First-principles data

Mg2YAs2 in P-3m1 was studied in DFT (LDA) (remark: doubtful: it includes the strain energy of another functional's geometry), where its formation energy from the elements equals -0.91 eV per atom.

YbCoNiSi2 in F222 was studied in DFT (PBEsol), where its net spin moment equals 0.02 Bohr magnetons per atom.

The neutral point defect Bi(Mg) (9-fold site) in Mg6IrBi2 in No. 157 (27-atom supercell) was studied in DFT (PBEsol), where its DOS near E_F (about ±0.4 eV) equals 0.305 states/eV per atom.

Within DFT (r2SCAN), the (11-20) surface of Hf2ZrN2 in R3m (6.4 Å film) is found to have a DOS near E_F (about ±0.2 eV) of 0.721 states/eV per atom.

Within r2SCAN+rVV10, a two-dimensional (2D) nanosheet of InVCGe in No. 160 (2 layers thick) is found to have a DOS near E_F (about ±0.2 eV) of 0.368 states/eV per atom.

The (10-10) surface of Y3PtZn3Si2 in No. 189 (t_film = 17.6 Å) was studied in DFT (r2SCAN), where its work function equals 2.98 eV.

Within HISS, the neutral point defect Pt(Bi) (next to 1 Bi and 3 Pd) in PtPd3Bi8 in No. 148 (24-atom supercell) is found to have a DOS near E_F (about ±0.4 eV) of 0.376 states/eV per atom.

LaScGa6 in No. 123 was studied in hybrid DFT (HSE06), where its DOS near E_F (about ±0.4 eV) equals 0.367 states/eV per atom.

Within DFT (r2SCAN), the (11-20) surface of Ta2AlC in No. 160 (t_film = 9.2 Å) is found to have a DOS near E_F (about ±0.2 eV) of 0.442 states/eV per atom.

Rh4NiPdZn6 in No. 139 was studied in mTASK, where its DOS near E_F (about ±0.4 eV) equals 0.461 states/eV per atom.

Within DFT (r2SCAN), Sb substituting for Sn in a sheet of NbSn2S6 (1 in 8) is found to have a DOS near E_F (about ±0.4 eV) of 0.195 states/eV per atom.

The (100) surface of Ta4CoSi in No. 97 (t_film = 6.1 Å) was studied in MACE-MPA-0 (machine-learned potential), where its surface energy σ equals 2.82 J m-2.